Calculated properties

HSE06 run on CsKTl2O2 [Cm] finished: density = 6.238 g cm⁻³, mean NN distance = 2.489 Å, a = 14.07 Å, lattice constant b = 3.735 Å, unit cell dimension c = 6.459 Å, β angle of the conventional unit cell = 106.1 degrees
PBEsol run on MgHg3Se4 [#215] finished: atomic volume = 28.3 Å³/atom